Calculated properties

crystal; case; method; remark; chemical shift of the Ga 2p3/2 binding energy referenced to Ga bonded to 3 C in trimethylgallium (TMG) vapor [eV]; initial-state Ga 2p3/2 chemical shift relative to Ga bonded to 3 C in gaseous trimethylgallium (GaMe3) [eV]; screening contribution to the Ga 2p3/2 binding-energy shift relative to gas-phase TMGa (Ga bonded to 3 C) [eV]
GaN (10-10) face with all top gallium sites singly occupied by NH2 and all top nitrogen sites singly occupied by hydrogen; "Ga atom (in C2H6Ga; bonded to 2 C, and to 2 N of the surface) of the adsorbed product of the step N-H* + GaMe3 → N-GaMe2* + CH4, θ = 1.01 nm⁻²"; r2SCAN ΔSCF on r2SCAN+rVV10 geometries; "not checked against measurements; the product may have lower forms"; -2.19; -0.67; -1.52